DFT results

regular O atom (as a self-trapping site) near the interface of SiO2 on the polar faces of 4H-SiC, 0.9 Å into the amorphous SiO2 from interface 1, the Si face, (0001), of 4H-SiC against SiO2, at a site bonded to 2 Si by HISS (remark: one site in one model; shallow levels aren't counted) -> stable charge across the gap of 4H-SiC 0.00 e